At the r²SCAN+rVV10 level, a surface Zn atom (bonded to 3 O, and to N of the adsorbate; 0.1 Å above the adsorbate-free surface's top heavy atom; one of 2 alike) beside the adsorbed product of the step Zr(NMe2)4 → Zr(NMe2)3* + NMe2* on bare wurtzite ZnO(10-10) (coverage 0.75 per nm²) (remark: the product may have lower forms) shows a minimum Zn–O bond length of 1.93 angstrom, a longest Zn-O bond distance of 2.02 angstrom and a r(Zn_surf–N_ads) of 2.07 angstrom.